Computed values

Formula; Space group; System; Functional; Remark; Result
ordered Hf0.5Zr0.5O2; Pc; La–F defect pair (La(Hf)–F(O)), polar orthorhombic phase, Hf and Zr in alternate (001) planes, charge -1, spin 1/2, on the O site with 1 Hf and 2 Zr at a mean 2.11 Å, about C1 symmetry, nucleus: F with 2 Zr at 2.16 to 2.19 Å and 1 La at 2.44 Å, part of the defect, 2.16 Å from the atom with the most spin; PBEsol on HSE06 geometries; in a test radical the isotropic part was over 25% off the all-electron value; "Fermi contact hyperfine constant for ¹⁹F -0.57 MHz; anisotropic ¹⁹F hyperfine constant b (A∥ = a + 2b) 5.91 MHz"
hafnium oxide; Pca21; F–F defect pair (F(O)–F(O)), charge -1, spin 1/2, on the O site with 3 Hf at a mean 2.10 Å and the O site with 4 Hf at a mean 2.18 Å, about C1 symmetry, nucleus: F with 3 Hf at 2.19 to 2.35 Å, 1 F at 2.24 Å and 3 O at 2.40 to 2.47 Å, part of the defect, 5.13 Å from the atom with the most spin; PBEsol on HSE06 geometries; "this charge is never the stable one; the electron may be partly the host's own; in a test radical the isotropic part was over 25% off the all-electron value"; "Fermi contact hyperfine constant for ¹⁹F -0.63 MHz; anisotropic ¹⁹F hyperfine constant b (A∥ = a + 2b) -0.58 MHz"
bixbyite indium oxide; -; Zn–F defect pair (Zn(In)–F(O)), charge +1, spin 1/2, on the In site with 6 O at a mean 2.19 Å, about C1 symmetry, nucleus: F with 3 In at 2.18 to 2.35 Å, part of the defect, 3.65 Å from the atom with the most spin; PBEsol on HSE06 geometries; in a test radical the isotropic part was over 25% off the all-electron value; "Fermi contact hyperfine constant for ¹⁹F -6.34 MHz; anisotropic ¹⁹F hyperfine constant b (A∥ = a + 2b) -0.37 MHz"
4H-silicon carbide; P63mc; F–Mg defect pair (F(i)–Mg(Si)), 4H polytype, charge +1, spin 1, on the quasi-cubic site of Si, about Cs symmetry, nucleus: F with 1 C at 1.45 Å and 1 Mg at 1.78 Å, part of the defect, 2.53 Å from the atom with the most spin; r2SCAN on HSE06 geometries; in a test radical the isotropic part was over 25% off the all-electron value; "Fermi contact hyperfine constant for ¹⁹F 49.8 MHz; anisotropic ¹⁹F hyperfine constant b (A∥ = a + 2b) 21.2 MHz"
wurtzite gallium nitride; P63mc; F–Mn defect pair (F(i)–Mn(Ga)), charge 0, spin 3/2, about Cs symmetry, nucleus: F with 1 Mn at 1.82 Å and 2 Ga at 2.04 Å, part of the defect, 1.82 Å from the atom with the most spin; DD-PBE0 on HSE06 geometries; -; "Fermi contact hyperfine constant for ¹⁹F 15.1 MHz; anisotropic ¹⁹F hyperfine constant b (A∥ = a + 2b) -9.73 MHz; N↑ − N↓ in the atom's Voronoi cell 0.007 electrons"
ZrSiO4; I41/amd; F on O's site next to F on O's site, charge +1, spin 1/2, about C2 symmetry, nucleus: F with 1 Si at 1.66 Å and 2 Zr at 2.32 to 2.51 Å, part of the defect, 2.32 Å from the atom with the most spin, mean of 2 alike; PBEsol on HSE06 geometries; "this charge is never the stable one; in a test radical the isotropic part was over 25% off the all-electron value"; "Fermi contact hyperfine constant for ¹⁹F 54.2 MHz; anisotropic ¹⁹F hyperfine constant b (A∥ = a + 2b) 11.2 MHz"
MgO; Fm-3m; F on O's site next to Ti on Mg's site, charge 0, spin 3/2, about Cs symmetry, nucleus: F with 3 Mg at 2.00 to 2.04 Å and 1 Ti at 2.28 Å, part of the defect, 2.28 Å from the atom with the most spin; PBEsol on HSE06 geometries; in a test radical the isotropic part was over 25% off the all-electron value; "Fermi contact hyperfine constant for ¹⁹F 210 MHz; anisotropic ¹⁹F hyperfine constant b (A∥ = a + 2b) -11.8 MHz"
α-Al2O3; R-3c; F on O's site next to Hf on Al's site, charge +1, spin 1/2, about C1 symmetry, nucleus: F with 2 Al at 1.77 to 1.96 Å and 1 Hf at 2.10 Å, part of the defect, 2.1 Å from the atom with the most spin; HSE06; in a test radical the isotropic part was over 25% off the all-electron value; "Fermi contact hyperfine constant for ¹⁹F 314 MHz; anisotropic ¹⁹F hyperfine constant b (A∥ = a + 2b) 80.5 MHz"